First-principles data

| Formula | Space group | Case | Method | Remark | Result |
|---|---|---|---|---|---|
| Si2N2O (disilicon dinitride oxide) | Cmc2_1 | Cr substituting for Si, charge 0, spin 1, about C1 symmetry, nucleus: Si with 1 O at 1.62 Å and 3 N at 1.71 to 1.73 Å, 3.0 Å from the atom with the most spin | DD-PBE0 on HSE06 geometries | - | net spin on the atom (in its Voronoi cell) 0.006 electrons |
| In-Ga-O in the amorphous phase (In:Ga at. ratio 1:1) | - | nearest metal to an H on metal at an O vacancy holding two H (charge 0) | HSE06 ΔSCF on r²SCAN geometries | not checked against measurements; a learned potential made the glass; some sites include a lasting rearrangement of the glass | core-level In 3d binding-energy shift (relative to its element's mean in the defect-free film, mean over 7 sites where that is In) -0.04 eV; core-level In 3d binding-energy shift (relative to its element's mean in the defect-free film, lowest of 7 sites where that is In) -0.35 eV; core-level In 3d binding-energy shift (relative to its element's mean in the defect-free film, highest of 7 sites where that is In) 0.24 eV; scatter (1σ) of the core-level In 3d binding-energy shift (over 7 sites where that is In) 0.21 eV |
| cubic gallium antimonide | - | interstitial Li, Δμi = 0 for all elements, relative to the elemental phases | rev-vdW-DF2 with HSE06 band edges | an unsure finite-size correction; a lower state may be missing; not checked against measurements | formation energy with Fermi level in mid gap -0.34 eV; most stable charge with Fermi level in mid gap 1 e |
| amorphous In-Zn oxide (In:Zn = 1:1) | - | Zn atom (bonded to 4 O; 2.48 Å from the defect) at interstitial H (charge -1; as a hydroxyl; nearest metals Zn at 2.5 Å, Zn at 2.6 Å, Zn at 2.7 Å, In at 2.9 Å and Zn at 3.2 Å) | r2SCAN | such values missed their lab check; a learned potential made the glass; it may ionize in a larger cell; metals trap two of the electrons, and in HSE06 such forms are almost never as stable as charge +1 | quadrupole coupling C_Q of ⁶⁷Zn -25.8 MHz; field-gradient asymmetry η 0.56 |
| wurtzite gallium nitride | P6_3mc | complex formed by Mn substituting for Ga and O substituting for N, charge 0, spin 5/2, about Cs symmetry, nucleus: Ga with 4 N at 1.91 to 1.97 Å, 3.19 Å from the atom with the most spin, mean of 2 alike | DD-PBE0 on HSE06 geometries | the isotropic part lacks core polarization | isotropic ⁶⁹Ga hyperfine coupling a 10.0 MHz; axial ⁶⁹Ga hyperfine coupling b (A∥ = a + 2b) 0.69 MHz |
| first transition state in the aqueous cleavage of the B-O bond of B(OH)2-OSi(OH)3 (a cluster model of borosilicate glass) by HF2⁻ | - | no further explicit waters, etchant at 1 mol/L, associative path; at this point: B-F forms and H transfer | ωB97M-V/SMD//B3LYP-D4 | - | B-O Wiberg bond order (bond to the leaving group) 0.85; intrinsic atomic orbital charge on the central B 0.94 e; intrinsic atomic orbital charge on the leaving O -0.91 e; B-F Wiberg bond order (forming bond) 0.30 |
| SiO2 film on the Si(001) substrate | - | Si atom (bonded to 1 O at 1.64 Å and 2 Si at 2.33 Å; 0.0 Å from the defect's centre; 1.3 Å into the Si from the interface) at a Si dangling bond (backed by two Si and one O) (charge 0; spin moment 1 μB; 1.3 Å into the Si from the interface) in a stack | HSE06 | one small model of the interface | intrinsic-atomic-orbital (IAO) charge of Si (ground state) 0.54 e |
| gas-phase proton-transfer reaction CoCl2 + CH3OH → Co(CH3O)Cl + HCl | - | - | collision-limit rate theory on ωB97M-V//ωB97X-D3(BJ) | this method missed its lab check on rates; no saddle was found, and the real rate may be far lower | log10 of an upper bound on the rate constant in cm³ molecule⁻¹ s⁻¹ (100 °C, high-pressure limit) -17.2; log10 of an upper bound on the rate constant in cm³ molecule⁻¹ s⁻¹ (200 °C, high-pressure limit) -15.3; log10 of an upper bound on the rate constant in cm³ molecule⁻¹ s⁻¹ (300 °C, high-pressure limit) -14.1; log10 of an upper bound on the rate constant in cm³ molecule⁻¹ s⁻¹ (400 °C, high-pressure limit) -13.3 |
| the gas-phase ligand exchange Nb(CH3)3Cl2 + SiH3N(CH3)2 → Nb(N(CH3)2)(CH3)3Cl + SiH3Cl | - | - | ωB97X-D3(BJ) | - | Nb-N distance (new bond in the first product) 1.91 Å; Nb-N Mayer bond order (new bond in the first product) 1.11; Hirshfeld charge on the Nb in the first product 0.79 e; Si-Cl distance (new bond in the second product) 2.05 Å; Si-Cl Mayer bond order (new bond in the second product) 1.13; Hirshfeld charge on the Si in the second product 0.34 e |
| amorphous ZrSiO4 network | - | one H2 molecule, most stable site in a single supercell, center 2.52 Å from the nearest unperturbed host atom, shortest guest–host distance d(H–O) = 2.34 Å | r²SCAN+rVV10 | not checked against measurements; a learned potential made the glass | solution energy (from the free gas, negative if bound) -0.09 eV; zero-point correction to the solution energy 0.13 eV |
| dissociation of aqueous [Pd(C2H7NO)(H2O)2]²⁺ into [Pd(C2H6NO)(H2O)2]⁺ and H⁺ | - | ligand, in any protonation state: ethanolamine | ωB97M-V/SMD//B3LYP-D4 with no outer waters and a literature proton hydration energy | this method missed its lab check; the method's mean absolute error on like measurements is 4.1 log units | pKa at 25 °C -0.8; standard Gibbs energy of reaction at 25 °C -4.4 kJ/mol |
| O_i in amorphous In2O3 | - | site whose q = 0 relaxed structure is a peroxide, In–O distances 2.15 and 2.40 Å to one O and 2.20, 2.23 and 2.26 Å to its partner | HSE06 | a learned potential made the glass; not checked against measurements, and a related check on crystals missed; a single hole may be bound too weakly; one site in one model; a lower form of another sort isn't counted | transition level below conduction band (-1/-2) 1.13 eV; transition level above valence band (-1/-2) 0.78 eV |
| zinc on the aluminum site near the interface of a-Al2O3 on a-InGaZn4O7 | - | 0.1 Å from interface 2 in a-Al2O3, coordinated by 4 O | HSE06 | one site in one model | net spin moment (charge state -1) 0.00 μB; length of the Zn atom's shortest bond, to O (charge state -1) 1.857 Å; intrinsic atomic orbital (IAO) charge of the Zn atom (charge state -1) 1.52 e |
| hydroxylated m-ZrO2(-111) slab with 4.5 bridge-bonded OH per nm² of surface | - | N atom (bonded to H, C and N; donating an H bond to O) of intact adsorbed 1,2,4-triazole, θ = 0.75 nm⁻² | r²SCAN ΔSCF on r²SCAN+rVV10 geometries | its lab check passed, but had no case like this | core-level N 1s binding energy (from the vacuum level of the adsorbate-free surface, calibrated to one measured line) 406.22 eV |
| Co(CO)3(NO)* ⟶ Co(CO)3* + NO* on Co/Si-terminated CoSi(100) with an I areal density of 4.3 atoms per nm² | - | slab cell with a surface area of 1.17 nm² | RPBE//rev-vdW-DF2 | the surface itself rearranges; an adsorbed state may be short-lived; the reactant is unbound in this method, so this means little; the top lies below the separated reactants or products | activation barrier from the adsorbed reactant -0.04 eV |
| silicon-rich amorphous SiN:H containing 13 at.% hydrogen (modeled as Si52N56H16) | - | one N2 molecule, TS structure, migration bottleneck in one model cell, d(center–nearest atom) = 1.81 Å in the pristine glass, shortest contact r(N···N) = 2.21 Å | r²SCAN+rVV10 | the glass is a bond-switching model; for the intact gas, which may also react with the glass; the gas reacts beyond the saddle; the gas is partly an ion, which semilocal DFT favours | Bader charge of the molecule -0.44 e; bond length in the molecule 1.138 Å; largest displacement of an atom of the glass 0.59 Å; strain energy of the glass 1.17 eV |